Y4Al2O9 (P21/c), at 600 K | r²SCAN | median heat-carrier MFP: 13 nm | median vg of heat-carrying phonons: 3.4 km/s | κ-weighted median phonon relaxation time: 4.0 ps
InS (C2/m, #12), for T = 300 K | r2SCAN+rVV10 | median heat-carrier MFP: 38 nm | median vg of heat-carrying phonons: 2.2 km/s | κ-weighted median phonon relaxation time: 16 ps
CuSb3(PO4)6 (R3, #146), for T = 600 K | r²SCAN | median heat-carrier MFP: 4.1 nm | median vg of heat-carrying phonons: 2.8 km/s | κ-weighted median phonon relaxation time: 1.3 ps
BiNi2FeO6 (R3, #146), for T = 600 K | r2SCAN+U | median heat-carrier MFP: 41 nm | median vg of heat-carrying phonons: 3.1 km/s | κ-weighted median phonon relaxation time: 11 ps
CaNb2O3(PO4)2 (C2/c), at 300 K | r²SCAN | median heat-carrier MFP: 14 nm | median vg of heat-carrying phonons: 3.2 km/s | κ-weighted median phonon relaxation time: 4.2 ps
ZnV3O8 (Iba2), at 600 K | r2SCAN+U | median heat-carrier MFP: 7.3 nm | median vg of heat-carrying phonons: 3.0 km/s | κ-weighted median phonon relaxation time: 2.6 ps
RbCrSe2 (R3m, #160), for T = 300 K | r²SCAN | median heat-carrier MFP: 17 nm | median vg of heat-carrying phonons: 2.0 km/s | κ-weighted median phonon relaxation time: 8.3 ps
thenardite-type Cd2SiO4, for T = 300 K | r²SCAN | median heat-carrier MFP: 35 nm | median vg of heat-carrying phonons: 2.6 km/s | κ-weighted median phonon relaxation time: 10 ps